Task: estimate the r²SCAN result for monoclinic Sc$_{3}$Ga$_{2}$Al$_{6}$Ge (C2/m, monoclinic).
Answer: D$_{calc}$ 4.16 g/cm³, E$_{hull}$ (compound itself excluded from the hull) 35 meV/atom, atomisation energy per atom 4.06 eV/atom and DOS at the Fermi level 0.38 per eV per atom

Task: estimate the r2SCAN+rVV10 result for Zn4Te3Se (P-43m).
Answer: D$_{calc}$ 5.63 g/cm³, E$_{hull}$ (compound itself excluded from the hull) 18 meV/atom and atomisation energy per atom 2.71 eV/atom

Task: estimate the r²SCAN result for tetragonal Cu$_{2}$BeO$_{2}$ (I4/mmm, tetragonal).
Answer: D$_{calc}$ 4.32 g/cm³ and E$_{hull}$ (compound itself excluded from the hull) 129 meV/atom

Task: estimate the r²SCAN result for MgCoAlB6 (Pmma).
Answer: D$_{calc}$ 3.85 g/cm³, atomisation energy per atom 5.44 eV/atom and DOS at the Fermi level 0.115 per eV per atom

Task: estimate the r²SCAN result for hexagonal ordered ScSe$_{0.5}$S$_{0.5}$ (P6$_{3}$/mmc, hexagonal).
Answer: D$_{calc}$ 4.41 g/cm³, E$_{hull}$ (compound itself excluded from the hull) -33 meV/atom, atomisation energy per atom 5.40 eV/atom and DOS at the Fermi level 0.35 per eV per atom

Q: What does r²SCAN give for rhombohedral V$_{2}$IrC (R$\bar{3}$m, rhombohedral)?
A: The D$_{calc}$ is 11.13 g/cm³, the E$_{hull}$ (compound itself excluded from the hull) is 33 meV/atom, the atomisation energy per atom is 6.62 eV/atom and the DOS at the Fermi level is 0.75 per eV per atom.

Task: estimate the r²SCAN result for rhombohedral ScMoC$_{2}$ (R$\bar{3}$m, rhombohedral).
Answer: D$_{calc}$ 6.18 g/cm³, E$_{hull}$ (compound itself excluded from the hull) 1 meV/atom, atomisation energy per atom 6.68 eV/atom and DOS at the Fermi level 0.46 per eV per atom

Task: estimate the r²SCAN result for AgHgBeInTe4 (I-4).
Answer: D$_{calc}$ 6.30 g/cm³ and atomisation energy per atom 2.65 eV/atom